| Crystal | System | Functional | Remark | Result |
|---|---|---|---|---|
| amorphous Si3N4 with 4.3 NH2 and 4.3 NH per 100 Å² of surface | MoCl5 adsorbed on a full inhibitor layer of pivalic acid (bound by tBuCOOH + NH2* → C5H9O2* + NH3; 3.4 per nm²), supercell area of 1.16 nm² | transition-state theory on r2SCAN+rVV10 | not checked against measurements; one patch of a glass that a learned potential made; the slab has a lower form; with estimated vibrations | log10(k_des/s⁻¹) for molecular desorption at 250 °C 12.8 |
| clean TiN(100) surface | tricarbonyl(1,3-cyclohexadiene)ruthenium adsorbed on a full inhibitor layer of acetylacetone (enol) (bound by Hacac → C5H7O2* + ½ H2; 3.4 per nm²), supercell area of 1.78 nm² | transition-state theory on r2SCAN+rVV10 | not checked against measurements; its electronic state is in doubt; with estimated vibrations | log10(k_des/s⁻¹) for molecular desorption at 150 °C 12.8 |
| bare W(110) | tris(dimethylamino)silane adsorbed on a full inhibitor layer of (dimethylamino)trimethylsilane (bound by SiMe3(NMe2) → SiC5H14N* + ½ H2; 2.0 per nm²), 1.48 nm² cell | transition-state theory on r2SCAN+rVV10 | not checked against measurements; with estimated vibrations | log10(k_des/s⁻¹) for molecular desorption at 150 °C 12.3 |
| bare Pt(111) | MoO2Cl2 adsorbed on a full inhibitor layer of ethanol (bound by EtOH → C2H5O* + ½ H2; 4.2 per nm²), 1.67 nm² cell | transition-state theory on optB88-vdW//r2SCAN+rVV10 | not checked against measurements; the reference layer relaxed to a lower form; with estimated vibrations | log10(k_des/s⁻¹) for molecular desorption at 250 °C 13.0 |
| bare Cu(111) surface | tetrakis(dimethylamido)hafnium adsorbed on a full inhibitor layer of butanethiol (bound by BuSH → C4H9S* + ½ H2; 6.1 per nm²), supercell area of 1.48 nm² | transition-state theory on optB88-vdW//r2SCAN+rVV10 | not checked against measurements; with estimated vibrations | log10(k_des/s⁻¹) for molecular desorption at 150 °C 11.9 |
| amorphous SiO2 with 4.1 OH/nm² | H2 adsorbed on a full inhibitor layer of trimethoxy(phenyl)silane (bound by SiPh(OMe)3 + H* → SiC8H11O2* + CH4O; 2.1 per nm²), supercell area of 1.45 nm² | transition-state theory on ωB97M-V//r2SCAN+rVV10 | r2SCAN+rVV10 missed its lab check on layers' densities and losses; one patch of a glass that a learned potential made; the slab has a lower form | log10(k_des/s⁻¹) for molecular desorption at 150 °C 12.4; log10(k_des/s⁻¹) for molecular desorption at 250 °C 12.3; log10(k_des/s⁻¹) for molecular desorption at 350 °C 12.3; log10(k_des/s⁻¹) for molecular desorption at 450 °C 12.2 |
| amorphous HfO2 with 6.7 OH/nm² | HfCl4 adsorbed on a full inhibitor layer of acetylacetone (enol) (bound by Hacac + OH* → C5H7O2* + H2O; 3.3 per nm²), supercell area of 1.19 nm² | transition-state theory on r2SCAN+rVV10 | not checked against measurements; one patch of a glass that a learned potential made; the adsorbed precursor has a lower state, perhaps behind a barrier; with estimated vibrations | log10(k_des/s⁻¹) for molecular desorption at 150 °C 12.8 |
| amorphous Ta2O5 with 4.7 OH/nm² | MoCl5 adsorbed on a full inhibitor layer of ethanol (bound by EtOH + OH* → C2H5O* + H2O; 4.7 per nm²), supercell area of 1.27 nm² | transition-state theory on r2SCAN+rVV10 | not checked against measurements; it binds more strongly between the inhibitors; one patch of a glass that a learned potential made; rates may be too high at low temperature; the slab has a lower form; with estimated vibrations | log10(k_des/s⁻¹) for molecular desorption at 250 °C 12.6 |
| amorphous Al2O3 with 7.2 OH per nm² | full inhibitor layer of imidazole (bound by imidazole → imidazole*), 1.11 nm² cell, 1.8 molecules per nm² | transition-state theory on r2SCAN+rVV10 | this method missed its lab check on layers' densities and losses; one more molecule would fit; one patch of a glass that a learned potential made; the slab has a lower form | log10(k_des/s⁻¹) for molecular desorption at 150 °C 5.5; log10(k_des/s⁻¹) for molecular desorption at 250 °C 7.7; log10(k_des/s⁻¹) for molecular desorption at 350 °C 9.3; log10(k_des/s⁻¹) for molecular desorption at 450 °C 10.3 |
| bare Mo(110) surface | GaCl3 adsorbed on a full inhibitor layer of butanethiol (bound by BuSH → C4H9S* + ½ H2; 5.9 per nm²), supercell area of 1.54 nm² | transition-state theory on r2SCAN+rVV10 | not checked against measurements; with estimated vibrations | log10(k_des/s⁻¹) for molecular desorption at 150 °C 12.3 |
| bare Ru(0001) surface | tetrakis(ethylmethylamido)hafnium adsorbed on a full inhibitor layer of ethanol (bound by EtOH → C2H5O* + ½ H2; 5.7 per nm²), less one molecule per cell,, supercell area of 1.57 nm² | transition-state theory on r2SCAN+rVV10 | not checked against measurements; with estimated vibrations | log10(k_des/s⁻¹) for molecular desorption at 150 °C 12.3 |
| hydrogen-terminated 4H-SiC(0001) surface with one H bonded to each topmost Si | tetrakis(dimethylamido)hafnium adsorbed, supercell area of 0.98 nm² | transition-state theory on optB88-vdW//r2SCAN+rVV10 | not checked against measurements; on the hexagonally stacked one of this polytype's two terraces | log10(k_des/s⁻¹) for molecular desorption at 150 °C 10.4; log10(k_des/s⁻¹) for molecular desorption at 250 °C 12.1 |